Simulation summary

Crystal, System, Functional, Remark, Result
amorphous ternary oxide containing indium and gallium in a mole ratio of 1 to 1, "In atom (neighbours O at 2.11, 2.14, 2.29, 2.31 and 2.35 Å; H at 1.80 Å; nearest metal Ga at 3.19 Å; 1.8 Å from the defect) at two interstitial H from a split H2 (charge 0; as one H on metal and a hydroxyl; the metals nearest to either H are In at 1.8 Å, Ga at 2.3 Å, In at 2.7 Å, In at 2.7 Å and In at 2.8 Å)", LAK on r²SCAN geometries, "such values missed their lab check, which had only other elements; a learned potential made the glass", ¹¹⁵In NQCC (C_Q) -289 MHz; asymmetry parameter of the nuclear quadrupole interaction 0.61
amorphous ternary oxide containing indium and gallium in a mole ratio of 1 to 5, "In atom (bonded to 6 O; 3.43 Å from the defect) at an O vacancy (charge +2; the missing O was bonded to 1 In and 2 Ga; nearest metals Ga at 2.5 Å, In at 2.7 Å, In at 3.4 Å, Ga at 3.6 Å and Ga at 3.7 Å)", HSE06 on r²SCAN geometries, "such values missed their lab check, which had only other elements; a learned potential made the glass; includes a lasting rearrangement of the glass", ¹¹⁵In NQCC (C_Q) -158 MHz
amorphous indium gallium zinc oxide with an atomic ratio of In:Ga:Zn = 2:3:1, "In atom (bonded to 6 O; 3.87 Å from the defect) (the higher in coupling of 2 such) at an O vacancy with one H 5.5 Å away (charge +1; as H on metal; the missing O was bonded to 1 In and 2 Ga; the metals nearest to the vacant site are Ga at 1.8 Å, Ga at 2.1 Å, In at 2.3 Å, Ga at 2.8 Å and Ga at 3.3 Å)", r²SCAN, "such values missed their lab check, which had only other elements; a learned potential made the glass", ¹¹⁵In NQCC (C_Q) 233 MHz; asymmetry parameter of the nuclear quadrupole interaction 0.47
amorphous ternary oxide containing indium and zinc in a mole ratio of 1 to 2, "In atom (bonded to 5 O; 3.53 Å from the defect) at an O vacancy holding one H (charge +1; as H on metal; the missing O was bonded to 1 In and 3 Zn; nearest metals Zn at 1.9 Å, Zn at 2.0 Å, In at 2.3 Å, Zn at 2.6 Å and Zn at 3.4 Å)", r²SCAN, "such values missed their lab check, which had only other elements; a learned potential made the glass", ¹¹⁵In NQCC (C_Q) -104 MHz; asymmetry parameter of the nuclear quadrupole interaction 0.39